DFT results

## single Ge migration step along the Si⁰–C–NH linkage (C and NH occupying the Si¹⁺ and O positions, respectively) at the interface of SiO<sub>2</sub> with (110) silicon, under an applied strain of +1.4% (structural model A, entry 46, 2.36 Å Si–Si bond, 146° Si–O–Si angle)
hybrid DFT (HSE06) results
energy difference for the hop (final minus initial): -1.32 eV
migration energy barrier: 1.42 eV

## oxygen on a monolayer of Rh on Au(111)
r2SCAN (our DFT code) results
O adatom adsorption energy (1/4 ML): -3.43 eV
work-function change Δφ at 1/4 monolayer: 0.10 eV

## O<sub>2</sub> on 1 ML Ag/Pt(111) (clean surface)
PET-MAD (a learned potential) results
dissociation barrier of O<sub>2</sub>: 0.00 eV
energy of dissociative adsorption of O<sub>2</sub>: -1.96 eV

## second variant of the Σ17(410) grain boundary in copper with one sulfur atom in each of interstices 1 and 3
PET-MAD (a learned potential, grain ang: 16, relaxed ang: 12) results
segregation energy per point defect: -1.04 eV
excess volume per unit grain boundary area: 1.39 Å

## oxygen on Rh_ML/Ru(0001) exposed to 1 L O<sub>2</sub> at 200 K
kinetic Monte Carlo on PET-MAD (a learned potential) results
θ<sub>O</sub>: 0.34 ML

## O/Zr(0001) after exposure to 3 L of O<sub>2</sub> at 600 K
kinetic Monte Carlo on PET-MAD (a learned potential) results
θ<sub>O</sub>: 0.55 ML

## (10-11) ruthenium grain boundary containing a substitutional sulfur impurity at its compact site
PET-MAD (a learned potential) results
segregation energy per point defect: -0.586 eV
excess volume per unit grain boundary area: 0.828 Å

## oxygen-decorated Σ5(210) grain boundary of copper (solute in interstice 1, 2-fold supercell)
LDA (SIESTA, on a learned potential's structure, single-ζ) results
area-specific resistance (ASR): 0.6336 fΩ m²